1. diamond (Fd-3m) with Si on 1.56% of the C sites (2.8×10²¹ cm⁻³), periodic array of neutral dopants, at the undoped r2SCAN lattice, no spin-orbit coupling: r2SCAN meta-GGA (remark: not checked against measurements) number of free carriers per dopant in the host's bands 0.00